DFT results

According to SevenNet-0 (machine-learned potential), MoCo7 (space group Pmmm) has an isotropic shear modulus μ (Hill approximation) of 66.78 GPa, a Hill Young's modulus EH of 182.1 GPa, a VRH Poisson's ratio of 0.364, a polycrystalline P-wave velocity of 5.800 km/s, a speed of sound (shear waves, polycrystal) of 2.684 km/s and a θD from the mean sound velocity of 400.1 K. At the PBEsol level, W3Pb (space group Pm-3n) (+1.5% biaxial strain in the (111) plane) shows a volume per atom of 17 Å³/atom.